Calculated properties

With RPBE, we obtain for Ag at the Σ11 (332)[1-10] symmetric tilt grain boundary in fcc Cu (solute coverage 0.83 atoms/nm²) (remark: the same calculation in r2SCAN missed its lab check) a segregation energy from its most stable site in bulk Cu (negative if bound) (most stable site) of -0.39 eV.